borophosphosilicate glass with three B and two P to 14 Si (modelled as Si28B6P4O75), reaction Si-O + H2 → Si-H + H-O of one molecule with one Si-O bond, at one 1.62 Å bond picked for a low product, with the attacked Si bonded to 4 O, and the leaving O to 1 B and 1 Si at an angle of 121° to the bond; transition-state theory on r²SCAN+rVV10 (remark: not checked against measurements; the glass is a bond-switching model; other bonds change too; no tunnelling or back reaction); log10(A/s⁻¹) at 25 °C (ZPE term included in A): 9.9; log10(k/s⁻¹) at 400 °C, with the molecule already next to the bond: -6.8; log10(A/s⁻¹) at 400 °C (ZPE term included in A): 9.8; log10(k/s⁻¹) at 900 °C, with the molecule already next to the bond: 0.1; log10(A/s⁻¹) at 900 °C (ZPE term included in A): 9.7
hydrogenated amorphous SiC with 42 atomic percent hydrogen (simulated as Si40C44H60), reaction Si-CH3 + H2O → Si-OH + CH4 of one molecule with one Si-CH3 bond, one representative site: d(Si–C) = 1.88 Å, attacked Si neighbors 4 C, leaving C neighbors 3 H + 1 Si, ∠Si–C–X = 106°, 108°, 120° from this bond; transition-state theory on r²SCAN+rVV10 (remark: not checked against measurements; the glass is a bond-switching model; no tunnelling or back reaction); log10(A/s⁻¹) at 25 °C (ZPE term included in A): 14.5; log10(k/s⁻¹) at 400 °C, with the molecule already next to the bond: -5.1; log10 of the number of reactions per bond per second at 400 °C when equilibrated with the gas at 1 bar: -10.7; log10(A/s⁻¹) at 400 °C (ZPE term included in A): 13.3; log10(k/s⁻¹) at 900 °C, with the molecule already next to the bond: 2.4; log10 of the number of reactions per bond per second at 900 °C when equilibrated with the gas at 1 bar: -3.7
fluorosilicate glass (SiOF) with 7% F (modelled as Si36F8O68), reaction Si-O + HF → Si-F + H-O of one molecule with one Si-O bond, at one 1.63 Å bond picked for a low product, with the attacked Si bonded to 4 O, and the leaving O to 2 Si at an angle of 123° to the bond; transition-state theory on r²SCAN+rVV10 (remark: not checked against measurements; the glass is a bond-switching model; no tunnelling or back reaction); log10(A/s⁻¹) at 900 °C (ZPE term included in A): 12.5
a-SiCN:H (39 at.% H, Si36N22C28H54), reaction Si-CH3 + HBr → Si-Br + CH4 of one molecule with one Si-CH3 bond, a single typical 1.86 Å bond between the attacked Si (bound to 2 N, 2 C) and the leaving C (bound to 3 H, 1 Si, angles to the bond 110°, 110°, 113°); transition-state theory on r²SCAN+rVV10 (remark: not checked against measurements; the glass is a bond-switching model; the highest of 2 saddles; no tunnelling or back reaction); log10(A/s⁻¹) at 900 °C (ZPE term included in A): 12.6
low-k organosilicate glass (SiCOH) with a 2:3 CH3:Si ratio (Si27C18O45H54 supercell), reaction Si-O + H2 → Si-H + H-O of one molecule with one Si-O bond, scission of one 1.64 Å bond chosen for its low-lying transition state, with 3 O and 1 C around the attacked silicon and 2 Si subtending 127° at the leaving oxygen; transition-state theory on r²SCAN+rVV10 (remark: not checked against measurements; the glass is a bond-switching model; no tunnelling or back reaction); log10(A/s⁻¹) at 25 °C (ZPE term included in A): 11.1; log10(k/s⁻¹) at 400 °C, with the molecule already next to the bond: -6.8; log10 of the number of reactions per bond per second at 400 °C when equilibrated with the gas at 1 bar: -11.9; log10(A/s⁻¹) at 400 °C (ZPE term included in A): 11.0; log10(k/s⁻¹) at 900 °C, with the molecule already next to the bond: 0.6; log10 of the number of reactions per bond per second at 900 °C when equilibrated with the gas at 1 bar: -4.0
amorphous SiOCN with 11% H (modelled as Si40O40N18C10H14), reaction Si-N + H2O → Si-OH + H-N of one molecule with one Si-N bond, at one 1.68 Å bond picked for a low transition state, with the attacked Si bonded to 3 O and 1 N, and the leaving N to 1 H and 2 Si at angles of 118° and 125° to the bond; transition-state theory on r²SCAN+rVV10 (remark: not checked against measurements; the glass is a bond-switching model; the attacked bond doesn't fully break; no tunnelling or back reaction); log10(A/s⁻¹) at 900 °C (ZPE term included in A): 12.8
a-SiO2, reaction Si-O + H2S → Si-SH + H-O of one molecule with one Si-O bond, a single 1.64 Å bond, picked for its low product energy, between the attacked Si (bound to 4 O) and the leaving O (bound to 2 Si, bond angle 128°); transition-state theory on r²SCAN+rVV10 (remark: not checked against measurements; a learned potential made the glass; no tunnelling or back reaction); log10(A/s⁻¹) at 900 °C (ZPE term included in A): 12.4